We ran DFT-r2SCAN on Co3SnSi (space group Amm2, No. 38) (remark: the magnetic order is undecided) and found that its net magnetization is 0.9 μB per atom. We ran r2SCAN+rVV10 on LuGa3O6 (space group C2/c, No. 15) and found that its theoretical band gap is 3.3 eV.